Computed values

Crystal  System  Theory  Remark  Result
bare MgO(100)  ligand transfer O* + CF4 → O-CF3* + F*, which hands F to a top Mg atom (originally bonded to 5 O), 1.41 nm² cell  r2SCAN+rVV10  -  ZPE correction to the activation energy from the adsorbed state -0.07 eV; ZPE correction to E_TS (referenced to separated reactants) -0.05 eV; zero-point energy change upon adsorption prior to reaction 0.02 eV; difference in zero-point vibrational energy between the product and the separated reactants 0.01 eV
otherwise uncovered (110) surface of InSb  reaction Cl* + H* → HCl(g) (recombinative desorption) at two top atoms that face each other across a trough (In-Cl and Sb-H), A = 1.80 nm² per surface cell  r2SCAN+rVV10  -  ZPE contribution to the activation energy -0.08 eV; ΔZPE of reaction (to separated products) -0.02 eV
fluorinated β-Ga2O3 (010) surface with an F coverage of 11.6 nm⁻²  ligand transfer F* + SiH4 → H* + SiH3F, which hands H to a top Ga atom (originally bonded to 3 F and 2 O), surface area of 1.37 nm² per cell  r2SCAN+rVV10  the surface is metastable, as it has a lower form  ZPE correction to the activation energy from the adsorbed state 0.00 eV; ZPE correction to E_TS (referenced to separated reactants) 0.07 eV; zero-point energy change upon adsorption prior to reaction 0.07 eV; ΔE_ZPE for the reaction, from isolated reactants to isolated products 0.04 eV
hydroxylated α-Al2O3(0001) surface (15.3 bridging OH nm⁻²)  reaction O-WCl4* + H2O → O-WCl3(OH)* + HCl (co-reactant's ligand exchange; following O-H* + WCl5 → O-WCl4* + HCl; the grafted W is bonded to one O of the surface), A = 1.37 nm² per surface cell  r2SCAN+rVV10  -  ZPE correction to the activation barrier, relative to the adsorbed state -0.05 eV; zero-point vibrational energy (ZPVE) correction to the TS energy, relative to the separated reactants 0.06 eV; ZPE shift of the initial-state adsorption energy (before reaction) 0.11 eV; change in zero-point energy from the separated reactants to the separated products -0.05 eV
α-cristobalite SiO2(101) surface with 4.9 single silanol groups/nm²  reaction O-InMe2* + MeOH → O-InMe(OMe)* + CH4 (co-reactant's ligand exchange; following O-H* + InMe3 → O-InMe2* + CH4; the grafted In is bonded to one O and one OH of the surface), in-plane supercell area of 1.63 nm²  r2SCAN+rVV10  -  ZPE correction to the activation energy relative to the adsorbed state -0.12 eV; ZPE contribution to the barrier height measured from the separated reactants -0.10 eV; ZPE(adsorbed pre-reaction complex) − ZPE(separated reactants) 0.02 eV; ZPE(separated products) − ZPE(separated reactants) -0.06 eV
otherwise clean Si0.5Ge0.5(001)-2×1, strained to the lattice of Si (−2.0%)  reaction SiH2CH3* → SiH(CH3)* + H* (decomposition of an adsorbed fragment; the group's H moves to a surface Si atom that is three or more bonds from its site, and its Si atom bonds to a surface Ge atom that is two bonds from its site) at the two atoms of one dimer (Si-SiH2CH3 and Si-H), 2.36 nm² cell  r2SCAN+rVV10  a structure isn't fully relaxed; one random arrangement of the alloy; the reference surface relaxed to a lower form  ZPE contribution to the activation energy -0.11 eV
H-terminated Si(111)  reaction Ga(CH3)3(g) + H* → Ga(CH3)2* + CH4(g) (exchange with a surface group; the two bonds swap partners) at a surface Si atom, A = 1.15 nm² per surface cell  r2SCAN+rVV10  -  ZPE correction to the activation barrier, relative to the adsorbed state 0.00 eV; zero-point vibrational energy (ZPVE) correction to the TS energy, relative to the separated reactants 0.03 eV; ZPE shift of the initial-state adsorption energy (before reaction) 0.03 eV; change in zero-point energy from the separated reactants to the separated products 0.08 eV
amorphous HfOF2  ligand transfer F* + SiHCl(CH3)2 → Cl* + SiHF(CH3)2, which hands Cl to a top Hf atom (originally bonded to 6 F), 1.39 nm² cell  r2SCAN+rVV10  one site of one small amorphous model  ZPE correction to the activation energy from the adsorbed state 0.00 eV; ZPE correction to E_TS (referenced to separated reactants) 0.04 eV; zero-point energy change upon adsorption prior to reaction 0.04 eV; ΔE_ZPE for the reaction, from isolated reactants to isolated products 0.00 eV
Ge(111) surface with each topmost Ge atom bonded to one H atom  etch step (*Ge)SiF3 + H2O(g) → *GeH + SiF3(OH)(g) (H2O breaking the last Si-Ge back bond), simulation cell of 1.25 nm²  r2SCAN+rVV10  -  zero-point energy correction to the barrier relative to the adsorbed reactant -0.10 eV; zero-point vibrational energy (ZPVE) contribution to the transition state energy relative to isolated reactants -0.04 eV; zero-point energy term in the adsorption energy of the pre-reaction complex 0.06 eV; ZPE(separated products) − ZPE(separated reactants) -0.02 eV
TiN(111) capped by a complete NH layer occupying the next N layer's sites  reaction N-H* + Si2Cl6 → N-Si(SiCl3)Cl2* + HCl (first ligand exchange; SiCl3 = trichlorosilyl), A = 0.93 nm² per surface cell  r2SCAN+rVV10  -  ZPE correction to the activation barrier, relative to the adsorbed state -0.06 eV; zero-point vibrational energy (ZPVE) correction to the TS energy, relative to the separated reactants -0.05 eV; ZPE shift of the initial-state adsorption energy (before reaction) 0.01 eV; change in zero-point energy from the separated reactants to the separated products -0.09 eV
otherwise uncovered (10-10) surface of InN  reaction NH2* → NH* + H* (decomposition of an adsorbed fragment; the group's H moves to a surface N atom that is three or more bonds from its site, and its N atom bonds to a surface In atom that is two bonds from its site) at two bonded surface atoms (In-NH2 and N-H), A = 1.61 nm² per surface cell  r2SCAN+rVV10  the surface rearranged as it relaxed  ZPE contribution to the activation energy -0.14 eV; zero-point energy correction to the reaction energy -0.03 eV
six-coordinated surface site of ScF3(100)  ligand transfer F* + SiCl4 → Cl* + SiFCl3, which hands Cl to a top Sc atom (originally bonded to 6 F), surface area of 1.62 nm² per cell  r2SCAN+rVV10  -  ZPE correction to the activation energy from the adsorbed state 0.00 eV; ZPE correction to E_TS (referenced to separated reactants) 0.02 eV; zero-point energy change upon adsorption prior to reaction 0.02 eV; ΔE_ZPE for the reaction, from isolated reactants to isolated products 0.02 eV
bare anatase TiO2(001)  etch step CH3Cl(g) → CH3 (on 1 O) + Cl (on 1 Ti), with the surface's Ti-O parted (CH3Cl breaking its C-Cl bond), 1.28 nm² cell  r2SCAN+rVV10  the surface is metastable, as it has a lower form  ZPE correction to the activation energy from the adsorbed state -0.02 eV; ZPE correction to E_TS (referenced to separated reactants) 0.02 eV; zero-point energy change upon adsorption prior to reaction 0.04 eV; difference in zero-point vibrational energy between the product and the separated reactants 0.04 eV
hydroxylated monoclinic ZrO2(-111), with 2.3 terminal OH, 2.3 bridging OH and 2.3 H2O per nm²  reaction O-H* + MoO2Cl2 → O-MoO2Cl* + HCl (first ligand exchange), 1.33 nm² cell  r2SCAN+rVV10  other bonds change too; the saddle covers only part of the step; the saddle may be that of another motion  ZPE correction to the activation energy relative to the adsorbed state -0.05 eV; ZPE contribution to the barrier height measured from the separated reactants 0.04 eV
AlN(0001) with co-adsorbed H on surrounding sites  reaction GaCl(g) + NH2* → NH(GaHCl)* (insertion in a surface bond) at a surface Al atom, H on 3 of every 4 surface atoms, including a neighbouring Al, 1.00 nm² slab cell  r2SCAN+rVV10  the surface rearranged as it relaxed  ZPE correction to the activation barrier, relative to the adsorbed state -0.19 eV; zero-point vibrational energy (ZPVE) correction to the TS energy, relative to the separated reactants -0.16 eV; ZPE shift of the initial-state adsorption energy (before reaction) 0.03 eV
bare Pt(111) facet  reaction Br* + H* → HBr (ligand's removal by adsorbed hydrogen; following HBr → Br* + H*), A = 1.07 nm² per surface cell  r2SCAN+rVV10  its electronic state is in doubt; the saddle covers only part of the step; the saddle may be that of another motion  ZPE contribution to the activation energy -0.05 eV
hydroxylated monoclinic HfO2(-111), with 2.3 terminal OH and 2.3 bridging OH per nm²  reaction O-TiCl3* + H2O → O-TiCl2(OH)* + HCl (co-reactant's ligand exchange; following O-H* + TiCl4 → O-TiCl3* + HCl; the grafted Ti is bonded to two O of the surface), 1.31 nm² cell  r2SCAN+rVV10  the saddle covers only part of the step  ZPE correction to the activation energy relative to the adsorbed state -0.05 eV; ZPE contribution to the barrier height measured from the separated reactants 0.06 eV
clean InAs(110)  etch step COF2(g) → COF (on 1 As) + F (on 1 In) (COF2 breaking its C-F bond), surface area of 1.57 nm² per cell  r2SCAN+rVV10  the saddle covers only a later part of the step  ZPE correction to the activation energy from the adsorbed state -0.03 eV; ZPE correction to E_TS (referenced to separated reactants) -0.01 eV
a-Si3N4 (NH2 areal density = 4.3 nm⁻², NH areal density = 4.3 nm⁻²)  etch step (*N)2(*NH)Si(NH2) + HF(g) → (*N)2SiF(NH2)···*NH2 (HF adding across the Si-N back bond (to *NH), with a neighbouring group of the surface as the proton's relay), at the Si coordinated before reaction to four N (1.71, 1.71, 1.81, 1.85 Å), 1.16 nm² cell  r2SCAN+rVV10  one patch of a glass that a learned potential made; one site of one small amorphous model; the saddle covers only a later part of the step; the surface is metastable, as it has a lower form  zero-point energy correction to the barrier relative to the adsorbed reactant 0.00 eV
clean GaAs(110) with its in-plane lattice constants changed by −3.0%  reaction AsH3(g) → AsH2* + H* (dissociative adsorption; AsH2 goes to the Ga atom and H to the As atom) at two bonded surface atoms (bare Ga and bare As), A = 1.27 nm² per surface cell  r2SCAN+rVV10  -  ZPE correction to the activation barrier, relative to the adsorbed state -0.10 eV; zero-point vibrational energy (ZPVE) correction to the TS energy, relative to the separated reactants -0.04 eV; ZPE shift of the initial-state adsorption energy (before reaction) 0.06 eV; zero-point vibrational contribution to the energy of reaction, with the separated reactants as the zero of energy and the product as the final state 0.02 eV
a-InGaZnO4 surface with an areal OH density of 6.9 × 10¹⁴ cm⁻²  reaction O-InEt2* + H2O → O-InEt(OH)* + C2H6 (co-reactant's ligand exchange; following O-H* + InEt3 → O-InEt2* + C2H6; the grafted In is bonded to two O of the surface), in-plane supercell area of 1.16 nm²  r2SCAN+rVV10  one patch of a glass that a learned potential made; other bonds change too  ZPE correction to the activation energy relative to the adsorbed state -0.13 eV; ZPE contribution to the barrier height measured from the separated reactants -0.03 eV; ZPE(separated products) − ZPE(separated reactants) 0.06 eV
bare W(110) facet  reaction CoCp2 → Co(C5H5)* + C5H5* (dissociative adsorption), A = 1.13 nm² per surface cell  r2SCAN+rVV10  the saddle covers only a later part of the step  ΔE_ZPE of the barrier from an intermediate -0.06 eV; zero-point vibrational energy (ZPVE) correction to the TS energy, relative to the separated reactants -0.11 eV
GaN(10-10) slab whose top Ga atoms each carry one NH2 and whose top N atoms each carry one H  reaction N-H* + SiH3(NiPr2) → N-SiH3* + HNiPr2 (first ligand exchange), in-plane supercell area of 0.99 nm²  r2SCAN+rVV10  -  ZPE correction to the activation energy relative to the adsorbed state -0.08 eV; ZPE contribution to the barrier height measured from the separated reactants -0.06 eV; ZPE(adsorbed pre-reaction complex) − ZPE(separated reactants) 0.02 eV; ZPE(separated products) − ZPE(separated reactants) 0.02 eV
4H-SiC(0001) surface with each topmost Si atom terminated by one H atom  etch step (*C)3Si• + NF3(g) → (*C)3SiF + NF2(g) (the dangling bond taking F from NF3), simulation cell of 0.98 nm²  r2SCAN+rVV10  on the hexagonally stacked one of this polytype's two terraces  zero-point energy correction to the barrier relative to the adsorbed reactant -0.04 eV; zero-point vibrational energy (ZPVE) contribution to the transition state energy relative to isolated reactants -0.03 eV; zero-point energy term in the adsorption energy of the pre-reaction complex 0.01 eV; ZPE(separated products) − ZPE(separated reactants) -0.02 eV
bare Cu(111) facet  reaction Cu(acac)2 → Cu(acac)* + acac* (dissociative adsorption), A = 0.88 nm² per surface cell  r2SCAN+rVV10  crowded by its periodic images  ZPE correction to the activation barrier, relative to the adsorbed state 0.00 eV; zero-point vibrational energy (ZPVE) correction to the TS energy, relative to the separated reactants -0.05 eV
otherwise H-covered diamond(111)  reaction BH2* → BH* + H* (decomposition of an adsorbed fragment; the group's H moves to a surface C atom that is two bonds from its site) at two neighbouring top atoms (C-BH2 and bare C), 0.88 nm² cell  r2SCAN+rVV10  -  ΔZPE of the activation barrier -0.09 eV; zero-point correction to the reaction energy 0.03 eV
HfF4(100)  ligand transfer F* + AlCl(CH3)2 → CH3* + AlFCl(CH3), which hands CH3 to a top Hf atom (originally bonded to 6 F; already with 2 CH3 in place of as many F), surface area of 1.52 nm² per cell  r2SCAN+rVV10  -  ZPE correction to the activation energy from the adsorbed state 0.00 eV; ZPE correction to E_TS (referenced to separated reactants) 0.06 eV; zero-point energy change upon adsorption prior to reaction 0.06 eV
H-terminated Ge(111)  reaction H* + H* → H2(g) (recombinative desorption) at two neighbouring top atoms (Ge-H and Sn-H), A = 1.25 nm² per surface cell  r2SCAN+rVV10  -  ZPE contribution to the activation energy -0.08 eV; ΔZPE of reaction (to separated products) -0.11 eV
bare wurtzite ZnO(10-10)  reaction NH3 → NH2* + H* (dissociative adsorption), in-plane supercell area of 1.34 nm²  r2SCAN+rVV10  -  ZPE correction to the activation energy relative to the adsorbed state -0.16 eV; ZPE contribution to the barrier height measured from the separated reactants -0.04 eV; ZPE(adsorbed pre-reaction complex) − ZPE(separated reactants) 0.12 eV; zero-point correction to the overall reaction energy from separated reactants to product 0.04 eV
clean GaSb(110)  reaction Zn(CH3)2(g) → ZnCH3* + CH3* (dissociative adsorption; ZnCH3 goes to the Sb atom and CH3 to the Ga atom) at two bonded surface atoms (bare Ga and bare Sb), 1.58 nm² cell  r2SCAN+rVV10  -  ZPE correction to the activation barrier, relative to the adsorbed state 0.01 eV; zero-point vibrational energy (ZPVE) correction to the TS energy, relative to the separated reactants 0.03 eV; ZPE shift of the initial-state adsorption energy (before reaction) 0.01 eV; zero-point vibrational contribution to the energy of reaction, with the separated reactants as the zero of energy and the product as the final state 0.05 eV
a-Si2N2O (1.7 NH2 nm⁻², 3.4 OH nm⁻², 3.4 NH nm⁻²)  etch step (*NH)(*O)SiF2 + HF(g) + HF(g) → (*NH)SiF3 + *OH + HF(g) (HF breaking the Si-O back bond, with a second HF as the proton's relay; once the site has reacted with 1 HF), at the Si (initially F 1.58/1.60 Å, O 1.62 Å, N 1.68 Å) where the 1.62 Å bond breaks, 1.18 nm² cell area  r2SCAN+rVV10  a proton is already shared or passed in the adsorbed state; one patch of a glass that a learned potential made; one site of one small amorphous model; the saddle covers only a later part of the step; the surface is metastable, as it has a lower form  zero-point energy correction to the barrier relative to the adsorbed reactant -0.11 eV
bare Ta(110)  reaction C5H5* + H* → CpH (ligand's removal by adsorbed hydrogen; following CpH → C5H5* + H*), 1.23 nm² cell  r2SCAN+rVV10  -  ZPE contribution to the activation energy -0.02 eV; ΔZPE of reaction (to separated products) 0.14 eV